Computed values

Rb2Sn2Cl5Br (Cmmm, #65)
functional: PET-OMat-S (machine-learned potential)
highest Γ-point phonon frequency of the simulation cell: 219.2 cm-1

Nb (001), 14.7 Å film
functional: PET-OMAD-S (machine-learned potential)
surface energy γ: 2.4 J/m2
lab value: Nb (Im-3m): mean surface energy 2.1 J/m² (high temperature, printed temperature unit doubtful)

LaYO3 (11-20) (P3m1, #156), 3.8 Å film
functional: WC
ionisation energy: 4.3 eV

TiSi (Cmmm, #65)
functional: GGA-PBEsol
volume: 14 Å³ per atom

AuAgSn2 (P-3m1), (10-10) surface, 3.7 Å film
functional: DFT-LDA
calculated band gap: 0.0 eV

orthorhombic NiGe (010), 5.2 Å film
functional: DFT-LDA
E_vac − EF: 4.5 eV

Ga5AlN6 (R3), O substituting for N (site 4 of 4), 16.7% O
functional: WC
remark: doubtful
cell spin magnetic moment: 0.167 μB
largest atomic spin magnetic moment: 0.013 μB

NbAs (110) (I41md, #109), 8.5 Å film
functional: SevenNet-0 (machine-learned potential)
surface energy γ: 1.3 J/m2

β-Sn (I41/amd)
functional: r²SCAN
length of lattice vector a: 5.877 Å
lattice constant c: 3.196 Å
crystal density: 7.143 g cm⁻³
average nearest-neighbour interatomic distance: 3.045 Å
minimum distance between any two atoms: 3.045 Å
lab value: a = 5.83 Å (β), density 7.3 g/cm³ (A5, 298 K)

WGeSi (I4mm, #107)
functional: GGA-PBE
remark: doubtful: it includes the strain energy of another functional's geometry
heat of formation: -0.1 eV/atom

GaAlO3 (R3m), (11-20) surface, 10.8 Å film
functional: GGA-PBEsol
surface energy γ: 1.5 J/m2

Zr2Fe (101) (I4/mcm, #140), 10.4 Å film
functional: DFT-LDA
remark: doubtful: it includes the strain energy of another functional's geometry
surface energy γ: 2.1 J/m2

SnNbS4 (P3m1)
functional: DFT-LDA
DOS within ~0.4 eV of EF: 0.331 states/eV per atom

HfZrSnSe6 (P3m1), neutral Se vacancy (site 5 of 6), 36-atom cell, from the pure elements
functional: r²SCAN+D3(BJ)
E_form: 3.8 eV

InGaSb2 (11-20) (P3m1, #156), 4.4 Å film
functional: GGA-PBEsol
average nearest-neighbour interatomic distance: 2.647 Å
vertical distance between the film's topmost and bottommost nuclei: 3.021 Å
minimum distance between any two atoms: 2.604 Å

NaLaTi2O6 (I-42m, #121), Na-site Ca, 1 in 4
functional: GGA-PBEsol
ΔE_sub: -2.5 eV

InAs, thin (110)-oriented layer, about 9 Å thick, with Sb for the outermost As
functional: HSE06@PBE
conduction band minimum below the vacuum level: 3.6 eV

Ni3Fe (I4/mmm, #139)
functional: GGA-PBE
length of lattice vector a: 3.543 Å
lattice constant c: 7.085 Å
crystal density: 8.663 g cm⁻³
average nearest-neighbour interatomic distance: 2.505 Å
minimum distance between any two atoms: 2.505 Å

rock-salt HfN (Fm-3m), neutral N interstitial, 32-atom cell
functional: GGA-PBE
DOS within ~0.4 eV of EF: 0.277 states/eV per atom

CsCl (Cmmm, #65), neutral Cs-site vacancy, under -3% of biaxial strain in the (110) plane, 32-atom cell, Cl-rich
functional: SevenNet-l3i5 (machine-learned potential)
remark: doubtful: it relaxed to a cell whose proportions differ from the given one's by over 8%
E_form: -0.8 eV

TlNaF2 (R-3m), Mn substituting for Na, 1 in 7
functional: HSE03
remark: doubtful: the moment doesn't fit the electron count, so bands are partly filled on this k-mesh
calculated widest gap in the density of states around EF: 1.257 eV
calculated E_LUMO − E_HOMO: 0.000 eV
cell spin magnetic moment: 4.75 μB
largest atomic spin magnetic moment: 4.594 μB

W3S4Se2 (Cm, #8), two-dimensional (2D) nanosheet, 1 layer
functional: PBE+D3(BJ)
average nearest-neighbour interatomic distance: 2.437 Å
thickness between the outermost atoms: 3.325 Å
length of lattice vector a: 3.199 Å
b-axis lattice constant: 16.61 Å

hexagonal diamond Si
functional: GGA-PBEsol
calculated band gap: 0.3 eV
lab value: optical gap 1.2 eV (4H, single crystal)

L10 CuNi (110), 15.7 Å film
functional: rev-vdW-DF2
remark: doubtful: it includes the strain energy of another functional's geometry
surface energy γ: 2.2 J/m2